Computed values

With rev-vdW-DF2, we obtain for TiI3 adsorbed at the Al-terminated γ-TiAl(110) surface (remark: this method missed its lab check) an adsorption energy (negative if bound) of -3.09 eV and a formation energy (against Ti(s), HI(g) and H2(g)) of -5.49 eV.